{"compound": "FE Hf0.5Zr0.5O2(001) (Pca2_1) between Si-terminated CoSi2(001) plates with no voltage across them", "system": "8 cation planes thick, ordered alloy, fluorite-type CoSi2 strained to fit the film, abrupt single-domain model, polarization counted from cubic fluorite, planes counted from the interface that the polarization points away from", "method": "r2SCAN+rVV10", "remark": "not checked against measurements; the electrode is strained by up to 5.1%", "average cation Bader charge in cation layer 1 [e]": 2.58, "average cation Bader charge in cation layer 2 [e]": 2.67, "average cation Bader charge in cation layer 3 [e]": 2.67, "average cation Bader charge in cation layer 4 [e]": 2.67, "average cation Bader charge in cation layer 5 [e]": 2.67, "average cation Bader charge in cation layer 6 [e]": 2.67}
{"compound": "halfway point of the 1/2[1-11](110) slip path in a random bcc Mo0.833Re0.167 alloy", "system": "without solute segregation", "method": "r²SCAN", "remark": "rough", "out-of-plane expansion at the fault [angstrom]": 0.16}
{"compound": "chlorine-terminated Si(110) surface", "system": "reaction AsH3(g) + Cl* → AsH2* + HCl(g) (exchange with a surface group; the two bonds swap partners) at a surface Si atom, simulation cell of area 1.25 nm²", "method": "r2SCAN+rVV10", "remark": "includes the strain of a crowded layer; its k-points omit Γ, so the gap may be too wide", "highest occupied level of the slab relative to the vacuum level before the reaction [eV]": -6.43, "vacuum-aligned lowest empty level of the slab before the surface reaction [eV]": -4.37}
{"compound": "wurtzite GaN", "space_group": "P6_3mc", "system": "Al_Ga center, neutral defects, 1 × 10²⁰ cm⁻³, directionally averaged", "method": "HSE06 (partly with r2SCAN force constants) + T-matrix and Boltzmann transport", "remark": "the same calculation in r2SCAN missed its lab check", "lattice thermal conductivity κL at room temperature for a boundary mean free path of 20 nm [W/m·K]": 18.7, "lattice thermal conductivity κL at room temperature for a boundary mean free path of 100 nm [W/m·K]": 45.8, "lattice thermal conductivity κL at room temperature for a boundary mean free path of 1000 nm [W/m·K]": 99.2}
{"compound": "methylated a-SiO2 (SiOCH model) with 2.8 Si-CH3 and 1.4 OH per nm²", "system": "(diethylamino)trimethylsilane adsorbed, supercell area of 1.45 nm²", "method": "transition-state theory on HSE06-D3(BJ)//r2SCAN+rVV10", "remark": "not checked against measurements; one patch of a glass that a learned potential made; the slab may have a lower form", "molecular desorption activation energy from the local Arrhenius slope at 250 °C [eV]": 0.83, "log10 k_des (k_des in s⁻¹) for desorption of the intact molecule at 150 °C": 9.0, "log10 k_des (k_des in s⁻¹) for desorption of the intact molecule at 250 °C": 10.9, "log10 k_des (k_des in s⁻¹) for desorption of the intact molecule at 350 °C": 12.1, "log10 k_des (k_des in s⁻¹) for desorption of the intact molecule at 450 °C": 13.0}
{"compound": "intact N2 molecule in the interstitial space of amorphous In–Ga–Zn oxide (In/Ga/Zn = 4/2/3)", "system": "at a void-edge site hosting molecular N2 at q = 0, neither N coordinated to a metal, EF = EC, N2 gas reference", "method": "HSE06 (relaxed in HSE06)", "remark": "a learned potential made the glass; not checked against measurements; without dispersion; one site in one model", "energy of formation for charge state 0 [eV]": 1.27}
{"compound": "low-density non-crystalline InGaZnO4 (mass density 4.75 g/cm³)", "system": "In atom (bonded to 4 O; 3.81 Å from the defect) at interstitial H (charge +1; as a hydroxyl; nearest metals Ga at 2.4 Å, In at 2.7 Å, Zn at 2.9 Å, In at 2.9 Å and Zn at 3.2 Å)", "method": "HSE06 on r2SCAN geometries", "remark": "such values missed their lab check, which had only other elements; a learned potential made the glass", "¹¹⁵In NQCC (C_Q) [MHz]": -358}
{"compound": "Si–C bond-breaking reaction between H2O and the organosilicate low-k model compound Si(OH)3-CH3 in the aqueous phase", "system": "3 further explicit waters, in pure water, a second alternative to the lowest path found, dissociative path", "method": "LC-ωPBE-D3(BJ)/SMD//B3LYP-D4", "remark": "this method missed its lab check", "Gibbs free energy of activation ΔG‡ at 25 °C for the greatest climb from the reactants or any previously reached minimum [kJ mol⁻¹]": 207.0}